Computed values

Crystal & Symmetry & System & Functional & Remark & Effective mass of electrons [m_0] \\
\hline
AlGaAg$_{2}$O$_{4}$ & I$\bar{4}$ & - & HSE06 hybrid DFT & - & 0.32 \\
SnRbKI$_{6}$ & Pc & - & r2SCAN meta-GGA & - & 0.64 \\
ordered Rb$_{2}$Se$_{0.5}$Te$_{0.5}$ & R$\bar{3}$m & - & GGA-PBEsol & - & 0.30 \\
ZnNi$_{2}$SrF$_{8}$ & Cmmm & - & r2SCAN meta-GGA & doubtful & 6.23 \\
BiSbTe$_{3}$ & Pmn2$_{1}$ & ultrathin sheet, 1 layer & rVV10 & - & 0.12 \\
KICl2 & P63/mmc & - & DFT-LDA & - & 0.80 \\
Y2VAsO8 & I-4m2 & - & GGA-PBEsol & - & 2.13 \\
Al$_{4}$B$_{2}$N$_{2}$AsP$_{3}$ & P1 & - & GGA-PBEsol & doubtful: the gap is so narrow that the bands may be inverted & 0.30 \\
ordered Rb$_{0.8}$K$_{0.2}$F & I4/m & - & r2SCAN meta-GGA & - & 0.49 \\
Al$_{2}$InAs$_{3}$ & Cc & - & HSE03 & - & 0.10 \\
Pt4Ag2Se5S & Cm & - & HSE06 hybrid DFT & - & 0.25 \\
In2AlGa2P4As & Cm & - & LMBJ & - & 0.16 \\
MgBa$_{2}$P$_{2}$ & Cmc2$_{1}$ & - & WC & - & 0.42 \\
AuAlS2 & R-3m & - & TASK & - & 0.37 \\
Zn$_{2}$MgSSe$_{2}$ & I$\bar{4}$m2 & - & r2SCAN meta-GGA & - & 0.18 \\
Sc2Bi2Sb2Te9 & Cm & sheet, 1 layer & rVV10 & - & 1.24 \\
BiSr$_{3}$Ba$_{3}$Sb$_{2}$Cl$_{3}$ & Cm & - & rMS-RPBEl & doubtful & 0.45 \\
ZrTeSe$_{4}$ & P2/m & - & r2SCAN meta-GGA & doubtful & 0.21 \\
scheelite-type strontium chromate & - & - & GGA-PBEsol & - & 1.98 \\
HfGeO$_{4}$ (hafnium germanate) & P4/nbm & - & r2SCAN meta-GGA & - & 1.07 \\
Cd2ZnHg5S2Te6 & Cm & - & SOGGA11 & - & 0.07 \\
NaTaN2 & I-42d & - & r2SCAN+D3(BJ)-ATM & - & 0.71 \\
CdAg$_{2}$SiS$_{3}$Se & Cm & - & MS0 & - & 0.20 \\
Au$_{2}$Cs$_{3}$I & C2/c & - & r2SCAN meta-GGA & - & 0.84 \\
PbSnSr$_{4}$S$_{6}$ & C2 & - & GGA-PBEsol & doubtful & 0.46 \\
AgCuB$_{2}$S$_{4}$ & I$\bar{4}$ & - & GGA-PBEsol & - & 0.57 \\
ordered Mg$_{0.5}$Zn$_{0.5}$Se & Cm & - & HSE06 hybrid DFT & - & 0.17 \\
In2Al3As4Sb & Imm2 & - & GGA-PBEsol & - & 0.05 \\
GaInS$_{3}$ & Cmc2$_{1}$ & ultrathin sheet, 1 layer & PBEsol+D3(BJ) & - & 0.36 \\
ZnMg$_{3}$Cd$_{4}$O$_{8}$ & P1 & - & DFT-LDA & - & 0.18 \\
V$_{2}$Nb$_{2}$PbO$_{11}$ & R$\bar{3}$m & - & r2SCAN meta-GGA & - & 0.87 \\
SnCa$_{2}$S$_{3}$O & Pmc2$_{1}$ & - & DFT-LDA & - & 0.28 \\